compound & symmetry & system & method & remark & result \\
\hline
rhombohedral Ba1 Co1 O8 S2 & R$\bar{3}$, No. 148 & - & harmonic phonons (r2SCAN+U, with PBEsol+U's Born charges) & - & lowest optical phonon at Γ (negative if imaginary) by r2SCAN+U 95 cm⁻¹; highest phonon at Γ without the LO shift by r2SCAN+U 1158 cm⁻¹; lowest phonon among the waves that double the cell (negative if imaginary) by r2SCAN+U 60 cm⁻¹; most imaginary phonon (negative, or 0 if there is none) by r2SCAN+U 0 cm⁻¹; top of the phonon spectrum by r2SCAN+U 1202 cm⁻¹; mean phonon frequency by r2SCAN+U 479 cm⁻¹ \\
tetragonal palladium thallium arsenide (Pd$_5$TlAs) & P4/mmm, No. 123 & (101) facet & r2SCAN & - & surface energy 1.27 J/m² \\
ScCo2Si2 & I4/mmm & - & r2SCAN & - & shear modulus 106 GPa; Young's modulus 263 GPa \\
Ba3Ag2Si2Te8 & I-42d & - & r2SCAN+rVV10 & - & theoretical band gap 1.07 eV \\
tetragonal magnesium indium aluminum telluride (MgInAlTe$_4$) & I$\bar{4}$, No. 82 & - & r2SCAN+rVV10 & - & net magnetic moment 0.00 μB per atom \\
Ba3NTe & Pm-3m & - & r2SCAN+rVV10, for the best-conducting or the mean polarisation & - & energy of the lowest plasmon for the best-conducting or the mean polarisation 1.84 eV \\
monoclinic Li-Sr-Ni-Bi compound Li$_3$SrNiBi$_5$ & P2$_1$/m, No. 11 & - & r2SCAN+rVV10 & - & volume 25.1 Å³ per atom \\
orthorhombic Re-Co-Os compound Re$_3$CoOs & Pmma, No. 51 & - & r2SCAN & the magnetic order is undecided & largest atomic moment 1.49 μB; magnetisation 0.05 T; size of the spin polarisation at Fermi level 17 %; lead of parallel spins over the best other order -57.8 meV per magnetic atom \\
hexagonal actinium lead germanide (Ac$_5$Pb$_3$Ge) & P6$_3$/mcm, No. 193 & (21$\bar{3}$2) facet & r2SCAN & perhaps lowered by a distortion & surface energy 0.74 J/m² \\
cubic rubidium magnesium fluoride (Rb$_6$MgF$_8$) & Fm$\bar{3}$m, No. 225 & - & a learned potential, at 300 K with vibrations, on a structure that the potential relaxed and DFT didn't & - & volume at 300 K with vibrations by a learned potential 21.86 Å³ per atom \\
hexagonal Th-Ni-Sn compound ThNiSn & P6$_3$mc, No. 186 & - & r2SCAN & - & net magnetic moment 0.00 μB per atom \\
Cs2Tl8Al10HfGe9O40 & P1 & - & HSE06 & without LO-TO splitting & highest zone-center phonon frequency 1014 cm⁻¹ \\